full matrix elements in PBEsol, on HSE06's bands gives the gallium sulfide Ga2S3 (space group Imm2) a μ_e from full e–ph matrix elements of 190 cm² V⁻¹ s⁻¹.